- hafnium in place of an zirconium atom in amorphous Ru50Zr50, avg. over sites: r2SCAN meta-GGA (remark: not checked against measurements; a learned potential made the glass; only 1 site gave a value; sites were chosen for an easy hop of the host's atom) binding energy of the solute–V_Zr pair at neighbouring sites (positive = bound) -0.05 eV, vacancy-mediated migration barrier into an adjacent Zr vacancy 0.40 eV
- rhenium in place of an zirconium atom in amorphous Ni50Zr50, avg. over sites: PBEsol on r2SCAN geometries (remark: not checked against measurements; a learned potential made the glass; some hops differ from the host atom's; only 1 site gave a value; sites were chosen for an easy hop of the host's atom) binding energy of the solute–V_Zr pair at neighbouring sites (positive = bound) -0.14 eV
- platinum in place of an zirconium atom in amorphous Ni50Zr50, avg. over sites: PBEsol on r2SCAN geometries (remark: not checked against measurements; a learned potential made the glass; only 1 site gave a value; sites were chosen for an easy hop of the host's atom) binding energy of the solute–V_Zr pair at neighbouring sites (positive = bound) -0.28 eV, vacancy-mediated migration barrier into an adjacent Zr vacancy 0.67 eV